Calculated properties

antiperovskite Ba3SnO, O-site H, 1 in every 8 substituted | r²SCAN+rVV10 (remark: doubtful) | total spin moment per cell: 0.000 μB | largest atomic spin magnetic moment: 0.000 μB
orthorhombic SrZrO3 [Pnma], O-site P (site 2 of 2), 4.17% P substitution | r²SCAN+D3(BJ)-ATM | total spin moment per cell: 1 μB | largest atomic spin magnetic moment: 0.486 μB
PbFCl-type CaHCl [P4/nmm], neutral Cl vacancy defect, supercell size: 48 atoms | GGA-PBEsol | total spin moment per cell: 1 μB | largest atomic spin magnetic moment: 0.031 μB
Pb3O4 [Pbam], Bi substituting for Pb (site 1 of 2), 1 in 12 | SOGGA (remark: doubtful: the moment doesn't fit the electron count, so bands are partly filled on this k-mesh) | total spin moment per cell: 0.776 μB | largest atomic spin magnetic moment: 0.127 μB
CaZnPH [P63mc], neutral H vacancy defect, supercell size: 32 atoms | r²SCAN+D4 | total spin moment per cell: 1 μB | largest atomic spin magnetic moment: 0.102 μB
LiScTi2O6 [Pmc21], Li-site Mg, 1 in every 4 substituted | GGA-PBEsol | total spin moment per cell: 1 μB | largest atomic spin magnetic moment: 0.119 μB
MoO2Cl2, O-site H (site 2 of 2) in a sheet, 1 in every 8 substituted | r²SCAN | total spin moment per cell: 1 μB
chalcopyrite-type CuPN2, P-site Sn, 1 in every 10 substituted | GGA-PBEsol | total spin moment per cell: 1 μB | largest atomic spin magnetic moment: 0.087 μB
CuAl3As2Se2 [P-4m2], As-site S, 1 in every 8 substituted | MS0 (remark: doubtful) | total spin moment per cell: 0.480 μB | largest atomic spin magnetic moment: 0.016 μB
Be2Cd2Zn3S7 [Cm], Cu substituting for Cd (site 2 of 2), 1 in 6 | r²SCAN | total spin moment per cell: 1 μB | largest atomic spin magnetic moment: 0.398 μB
CsCaI3 [R-3c], neutral I self-interstitial, supercell size: 30 atoms | DD-r²SCANH | total spin moment per cell: 1 μB
Al6P2As3Sb [P3m1], neutral Al vacancy (site 5 of 6), 48-atom cell | MS0 (remark: doubtful: the moment doesn't fit the electron count, so bands are partly filled on this k-mesh) | total spin moment per cell: 1.218 μB | largest atomic spin magnetic moment: 0.308 μB